Calculated properties

cobalt aluminum silicide (Co₂AlSi) in Fm3̄m, gallium dopant on a silicon site, 1 out of 8
functional: PBEsol+DMFT
long-time d-shell moment in the paramagnet (maximum over sites): 0.306 μB
largest unscreened (instantaneous) d-shell local moment: 1.324 μB

Hf₂WGa₂ intermetallic in P4/mbm, (100) face, 3.4 Å thick
functional: DFT (PBEsol)
DOS within ~0.2 eV of E_F: 1.130 states/eV per atom